Calculated properties

DFT-PBEsol predicts that copper atoms randomly occupying tungsten lattice sites in W in Im-3m (12.0 per 100 lattice sites) has a shortest Cu–Cu distance of 2.57 angstrom, a shortest Cu–W distance of 2.61 angstrom and a shortest W–W distance of 2.63 angstrom.